First-principles data

* ordered WSe1.5Te0.5 (space group P-3m1), ordering with P-3m1 symmetry, 20% of pairs unlike: PBE+D3(BJ) volume per atom 20.9 Å³ per atom
* MgScAgTl (space group F-43m): GGA-PBE density of states at the Fermi level 0.402 states/eV per atom, average v_F 6.606 10⁵ m/s, Hill shear modulus 27.04 GPa, aggregate Young's modulus Y (VRH) 71.07 GPa, single-crystal elastic constant C11 81.56 GPa, single-crystal elastic constant C12 54.85 GPa